crystal & symmetry & method & remark & result \\
\hline
AlGa$_{2}$Sb$_{3}$ & P3m1 & LDA & doubtful: the gap is so narrow that the bands may be inverted & hole mass (harmonic mean over directions) 0.079 m_e \\
ZnCdMg$_{2}$O$_{4}$ & Pm & PBEsol+D3 & - & hole mass (harmonic mean over directions) 0.810 m_e \\
AlGa$_{2}$In$_{2}$P$_{5}$ & C222 & PBEsol & doubtful: it relaxed to a cell whose proportions differ from the given one's by over 8% & hole mass (harmonic mean over directions) 0.212 m_e; energy relative to the Imm2 order 0.342 meV/atom \\
Cs$_{2}$N$_{2}$O$_{3}$S$_{3}$ & Pm & PBEsol & - & hole mass (harmonic mean over directions) 2.890 m_e \\